Compound; Symmetry; Method; Remark; ΔE_mix vs. Fm-3m Ba2UCoO6 and Fm-3m Pb2UCoO6 [meV per atom]
BaPbUCoO6; F-43m, #216; DFT (PBEsol); doubtful: the cell and its end members may not have kept one structure; 0.342